Bi₄PO₄I in No. 12, +2% biaxial strain in the (010) plane by PBEsol -> first-shell Bi bond distance (max.) 2.438 Å, perpendicular strain ε_⊥ along the (010) normal -1.167 %
ordered Bi₂S₁.₅Te₁.₅ in No. 8, +2.4% biaxial strain in the (100) plane by PBE+D3(BJ) -> first-shell Bi bond distance (max.) 3.277 Å, perpendicular strain ε_⊥ along the (100) normal -2.817 %
ordered Sr₀.₅Ca₀.₅Cd₂Bi₂ in No. 10, +3% biaxial strain in the (001) plane by PBEsol -> first-shell Bi bond distance (max.) 3.444 Å, perpendicular strain ε_⊥ along the (001) normal -2.474 %
Bi₂S₃ in No. 62, +2% uniaxial strain along [010] by PBE+D3(BJ) -> first-shell Bi bond distance (max.) 3.267 Å, average lateral strain -0.601 %
CuBiSCl₂ in No. 63, -1% uniaxial strain along [100] by PBE+D3(BJ) -> first-shell Bi bond distance (max.) 3.122 Å, average lateral strain 0.401 %
CuMn2BiTe4 in Cm, +3% biaxial strain in the (010) plane by PBE -> first-shell Bi bond distance (max.) 3.179 Å, perpendicular strain ε_⊥ along the (010) normal -3.246 %
Sr2BiTaO6 in Amm2 by PBEsol -> first-shell Bi bond distance (max.) 2.346 Å
BiSbS₂I₂ in No. 31, +1% uniaxial strain along [100] by PBE+D3(BJ) -> first-shell Bi bond distance (max.) 2.775 Å, average lateral strain -0.380 %
Bi-IV, +1% biaxial strain in the (100) plane by PBEsol -> first-shell Bi bond distance (max.) 3.666 Å, perpendicular strain ε_⊥ along the (100) normal -1.262 %
NbBi₂O₆ in No. 61 by r2SCAN -> first-shell Bi bond distance (max.) 2.768 Å
K₂AgBi in No. 63, -1.5% uniaxial strain along [100] by PBE -> first-shell Bi bond distance (max.) 2.822 Å, average lateral strain 0.216 %
Bi₂RuFeO₆ in No. 12, at 4.5 GPa by r2SCAN -> first-shell Bi bond distance (max.) 2.190 Å, volume change -3.116 %
LiBiV₂O₇ in No. 5, -0.8% uniaxial strain along [001] by PBEsol -> first-shell Bi bond distance (max.) 2.471 Å, average lateral strain 0.293 %
Bi₂Sb₂P₃I₃ in No. 8, -0.5% biaxial strain in the (001) plane by PBE+D3(BJ) -> first-shell Bi bond distance (max.) 2.676 Å, perpendicular strain ε_⊥ along the (001) normal 0.576 %
Bi3SbPO4Cl in Cm, +2.4% biaxial strain in the (001) plane by PBE -> first-shell Bi bond distance (max.) 2.370 Å, perpendicular strain ε_⊥ along the (001) normal -1.513 %
Bi₃V₃N₈ in No. 6, -2.4% uniaxial strain along [100] by PBE -> first-shell Bi bond distance (max.) 2.315 Å, average lateral strain 0.545 %
Ni₃Sn₂Bi₂ in No. 8, -2% biaxial strain in the (010) plane by PBEsol -> first-shell Bi bond distance (max.) 2.757 Å, perpendicular strain ε_⊥ along the (010) normal 1.963 %
Bi₂FeAlO₆ in No. 25 by rev-vdW-DF2 (remark: not the ground state) -> first-shell Bi bond distance (max.) 2.334 Å
ordered BiSbS₁.₅Te₁.₅ in No. 8, +1.5% uniaxial strain along [010] by PBE+D3(BJ) -> first-shell Bi bond distance (max.) 3.213 Å, average lateral strain -0.501 %
demicheleite-(Br) (BiSBr) in No. 62, +1% biaxial strain in the (010) plane by PBE+D3(BJ) -> first-shell Bi bond distance (max.) 3.042 Å
Al₄P₂BiSb in No. 25, -1.2% uniaxial strain along [010] by PBEsol -> first-shell Bi bond distance (max.) 2.668 Å, average lateral strain 0.310 %
AgInBi₂ in No. 71, +2% biaxial strain in the (001) plane by PBE -> first-shell Bi bond distance (max.) 3.611 Å, perpendicular strain ε_⊥ along the (001) normal -2.773 %
BiNbBr₈ in No. 12, +0.75% biaxial strain in the (001) plane by PBE+D3(BJ) -> first-shell Bi bond distance (max.) 2.921 Å, perpendicular strain ε_⊥ along the (001) normal -0.513 %
Bi₃SbTe₆ in No. 6, -1.5% biaxial strain in the (001) plane by PBE+D3(BJ) -> first-shell Bi bond distance (max.) 3.238 Å, perpendicular strain ε_⊥ along the (001) normal 1.648 %